DFT results

A defect pair of a substitutional nitrogen impurity at the oxygen site and a substitutional titanium impurity at the hafnium site in baddeleyite-type hafnium oxide was studied in r²SCAN (remark: the host may rearrange around N_O(+3)), where its binding energy E_b (positive if bound) for N_O^••• + Ti_Hf^× → (N_O–Ti_Hf)^••• equals 1.12 eV.